bare Cu(111) versus methylated amorphous SiO2 (a model of SiOCH), with 2.8 Si-CH3 and 1.4 OH per nm², initial uptake of bis(diethylamino)silane after the inhibitor (dimethylamino)trimethylsilane (100 Pa; a full layer wherever it stays), precursor at 10 Pa; transition-state theory on optB88-vdW//r2SCAN+rVV10 (no better than guessing on published processes) (remark: r2SCAN+rVV10 missed its lab check on sticking probabilities; first steps on ideal surfaces, not a film's selectivity; one patch of a glass that a learned potential made; the slab may have a lower form; this approach missed its lab check on selectivity; uptake on Cu(111) may be too high; uptake on SiOCH is rough); log10 of the relative uptake rate on Cu(111) versus SiOCH at 150 °C 8.2; log10 of the relative uptake rate on Cu(111) versus SiOCH at 250 °C 8.0; log10 of the relative uptake rate on Cu(111) versus SiOCH at 350 °C 7.9